DFT results

With DFT-r2SCAN, we obtain for Pb5SnTe6 (space group C2/m) a shortest interatomic contact of 3.209 angstrom.
With HSE03, we obtain for the (11-20) surface of SrMgPd2 (space group R-3m) (4.5 Å film) (remark: doubtful: it includes the strain energy of another functional's geometry) a surface energy per unit area of 0.87 J/m2.